Calculations on triclinic AlF3 (space group P-1, #2) with HSE06 yield a theoretical Eg^dir of 8.96 eV. When AlF3 (R-3c) is measured, the band gap is 11.0 eV (approximate value).
With HSE06, we obtain for tetragonal Pb2SnO6 (space group P4_2/mnm, #136) a theoretical Eg^dir of 0.79 eV.